Q: What does HSE06 on r2SCAN geometries give for an O atom (bonded to 2 Ga and 1 Zn; 2.60 Å from the defect) at an O vacancy (charge +2; the missing O was bonded to 3 In and 1 Ga; nearest metals In at 2.1 Å, Ga at 2.3 Å, In at 2.5 Å, In at 3.0 Å and Ga at 3.3 Å) in amorphous InGaZnO4 (remark: such values missed their lab check; a learned potential made the glass; includes a lasting rearrangement of the glass; the sign means little, as η is near 1)?
A: The electric quadrupole coupling constant C_Q of the O-17 nucleus is 4.51 MHz.